Calculations on In(Sn) (site 2 of 2) in NaBiSn2O6 in R3, no. 146 (1/6 substitution) with PBEsol yield a total spin moment per cell of 0.932 μB and a largest atomic spin magnetic moment of 0.153 μB.
Calculations on P(O) (site 1 of 2) in GaAlO3 in R32, no. 155 (1/24 substitution) with PBEsol yield a total spin moment per cell of 1 μB and a largest atomic spin magnetic moment of 0.322 μB.
Calculations on V(Br)^{×} (3-fold site) in SrBr2 in Pnma, no. 62 (24-atom supercell) with RPBE (remark: doubtful) yield a total spin moment per cell of 0.000 μB and a largest atomic spin magnetic moment of 0.000 μB.
Calculations on In(Si) (site 4 of 5) in ordered Ge0.5Si2.5N4 in Pm, no. 6 (1/10 substitution) with mBJ (remark: doubtful) yield a total spin moment per cell of 1 μB.
Calculations on Au(Sn) in BaSnZr2O6 in Pmm2, no. 25 (1/4 substitution) with PBEsol yield a total spin moment per cell of 1 μB and a largest atomic spin magnetic moment of 0.183 μB.
With r2SCAN, we obtain for a neutral Ca vacancy in Ca2NI in R-3m (28-atom cell) a total spin moment per cell of 2 μB and a largest atomic spin magnetic moment of 0.416 μB.
With PBEsol, we obtain for N(O) (site 3 of 6) in MgZn2O3 in P3m1, no. 156 (x_N = 5.56%) (remark: doubtful: the moment doesn't fit the electron count, so bands are partly filled on this k-mesh) a total spin moment per cell of 0.837 μB and a largest atomic spin magnetic moment of 0.283 μB.
Calculations on As(S) (site 3 of 3) in Lu4S5O in C2, no. 5 (x_As = 20%) with mBJ yield a total spin moment per cell of 1 μB and a largest atomic spin magnetic moment of 0.374 μB.
With PBEsol, we obtain for Mn(Fe) in a sheet of H2FeO2 (1/7 substitution) a total spin moment per cell of 29 μB and a largest atomic spin magnetic moment of 4.453 μB.
Calculations on B(Ge) (site 1 of 2) in ordered Si0.25Ge0.75O2 in Immm, no. 71 (x_B = 11.1%) with PBEsol (remark: doubtful) yield a total spin moment per cell of 0.289 μB and a largest atomic spin magnetic moment of 0.084 μB.
Calculations on As(i)^{×} in ordered In0.5Al0.5P0.5As0.5 in R3m, no. 160 (32-atom supercell) with PBE (remark: doubtful) yield a total spin moment per cell of 0.177 μB and a largest atomic spin magnetic moment of 0.035 μB.
Calculations on a neutral Rb vacancy (next to 4 F and 2 H) in Rb3KH2F2 in I4/mmm (32-atom cell) with PBEsol (remark: doubtful: the moment doesn't fit the electron count, so bands are partly filled on this k-mesh) yield a total spin moment per cell of 0.598 μB and a largest atomic spin magnetic moment of 0.141 μB.
With r2SCAN, we obtain for vanadium replacing Ti in ordered Hf0.25Zr0.5Ti0.25O2 in I-4, no. 82 (1/4 substitution) a total spin moment per cell of 0.999 μB and a largest atomic spin magnetic moment of 0.952 μB.
Calculations on N(Ge) in Ge (x_N = 6.25%) with AM05 (remark: doubtful) yield a total spin moment per cell of 0.312 μB and a largest atomic spin magnetic moment of 0.058 μB.
Calculations on Mn(Sc) in cubic ScF3 (1/8 substitution) with PBE yield a total spin moment per cell of 4 μB and a largest atomic spin magnetic moment of 3.334 μB.
With r2SCAN, we obtain for Cd(Ga) in ordered ScIn0.5Ga0.5O3 in R3, no. 146 (1/4 substitution) a total spin moment per cell of 1 μB and a largest atomic spin magnetic moment of 0.120 μB.
With r²SCAN+D3(BJ), we obtain for V(P)^{×} in BPS4 in I222, no. 23 (+2.4% biaxial strain in the (001) plane, 36-atom supercell) a total spin moment per cell of 1 μB and a largest atomic spin magnetic moment of 0.142 μB.
Calculations on B substituting for Ge (site 2 of 2) in SnGe2SiO8 in Imm2 (25% B) with PBEsol (remark: doubtful: the moment doesn't fit the electron count, so bands are partly filled on this k-mesh) yield a total spin moment per cell of 0.832 μB and a largest atomic spin magnetic moment of 0.173 μB.
With PBE+D3, we obtain for S substituting for I in CsBa2PI2 in P-6m2 (1 in 8) a total spin moment per cell of 1 μB and a largest atomic spin magnetic moment of 0.574 μB.
With PBE, we obtain for V(N)^{×} (site 1 of 3) in GaAl5N6 in P31m, no. 157 (36-atom supercell) a total spin moment per cell of 0.999 μB and a largest atomic spin magnetic moment of 0.043 μB.
Calculations on Sn(Ga) in calcite-type GaBO3 in R-3c, no. 167 (1/8 substitution) with PBEsol yield a total spin moment per cell of 0.926 μB and a largest atomic spin magnetic moment of 0.177 μB.
With PBE, we obtain for O(N) (site 3 of 6) in ordered Sc0.5Al0.5N in P3m1, no. 156 (1/18 substitution) a total spin moment per cell of 1 μB and a largest atomic spin magnetic moment of 0.147 μB.
Calculations on a neutral Zr interstitial in ZrTi3O8 in Pm (24-atom cell) with PBE (remark: doubtful: the moment doesn't fit the electron count, so bands are partly filled on this k-mesh) yield a total spin moment per cell of 1.778 μB and a largest atomic spin magnetic moment of 0.193 μB.
Calculations on W(Se)^{×} (next to 3 Mo) in ordered W0.5Mo0.5SSe in P3m1, no. 156 (24-atom supercell) with rev-vdW-DF2 yield a total spin moment per cell of 2.001 μB and a largest atomic spin magnetic moment of 1.158 μB.